compound; case; theory; remark; ¹⁷O C_Q [MHz]; asymmetry parameter of the nuclear quadrupole interaction
low-density a-InGaZnO4 (ρ = 5.24 g/cm³); "O atom (bonded to 2 In and 1 Zn; to 2 In and 2 Zn without the defect; 2.39 Å from the defect) at an O vacancy holding one H (charge -1; as H on metal; the missing O was bonded to 2 In and 1 Zn; nearest metals In at 1.6 Å, In at 1.8 Å, Zn at 2.2 Å, Zn at 2.6 Å and In at 3.4 Å)"; DFT-r2SCAN; "such values missed their lab check; a learned potential made the glass; metals trap two of the electrons, and in HSE06 such forms are almost never as stable as charge +1"; 3.57; 0.43